DFT results

At the r2SCAN+rVV10 level, a surface Mo atom (bonded to 10 Mo, and to O of the adsorbate; 1.2 Å below the adsorbate-free surface's top heavy atom) beside reacted BuPO3H2 (split into C4H10O3P (on Mo) and H (on O)) on p(2×1)-O/Mo(110) (0.5 ML, threefold hollow) (coverage 0.55 per nm²) (remark: other products may be lower) shows a shortest bond length Mo-Mo of 2.55 Å, a longest bond length Mo-Mo of 3.21 Å and a bond length Mo-O (to the adsorbate) of 2.16 Å.